First-principles data

Formula & Symmetry & Case & Functional & First plasmon energy E$_{p}$ (best-conducting or mean polarisation) [eV] \\
\hline
TlCu2Te2 & I4/mmm & - & r²SCAN+rVV10, for the best-conducting or the mean polarisation & 1.54 \\
AlPtSi & Pnma, no. 62 & wavelength: 633, thickness: 10 & PBE, for the best-conducting or the mean polarisation & 19.83 \\
ZrPdGa & P-62m & - & r²SCAN, for the best-conducting or the mean polarisation & 14.96 \\
I$_{2}$N$_{2}$NbTa & Pmm2, no. 25 & - & r²SCAN+rVV10, for the best-conducting or the mean polarisation & 2.29 \\
Lu2SnC & P63/mmc & wavelength: 633, thickness: 10 & PBEsol, for the best-conducting or the mean polarisation & 15.65 \\
In$_{2}$Li$_{2}$Zn & P4/m, no. 83 & - & r²SCAN, for the best-conducting or the mean polarisation & 11.70 \\
MgPdSn & P6$_{3}$mc, no. 186 & wavelength: 633, thickness: 10 & PBEsol, for the best-conducting or the mean polarisation & 14.08 \\
BaGe$_{5}$ & Imma, no. 74 & - & r²SCAN, for the best-conducting or the mean polarisation & 13.00 \\
PdZr$_{2}$ & I4/mcm, no. 140 & wavelength: 633, thickness: 10 & PBEsol, for the best-conducting or the mean polarisation & 14.88 \\
AcTeS & I4/mmm & - & r²SCAN, for the best-conducting or the mean polarisation & 2.60 \\
NbSn2 & Fddd & - & r²SCAN+rVV10, for the best-conducting or the mean polarisation & 16.51 \\
AlB$_{4}$Sc & P6/mmm, no. 191 & wavelength: 555, thickness: 10 & PBEsol, for the best-conducting or the mean polarisation & 1.95 \\